Formula & Symmetry & Case & Method & Substitution energy [eV] \\
\hline
EuBi2O4Cl & P4/mmm & Br_Cl defect, 1 in 4 & PBEsol & 0.2 \\
CoSn2 & I4/mcm & Cu_Co defect, 1 in 8 & PET-OMat-S (machine-learned potential) & 0.3 \\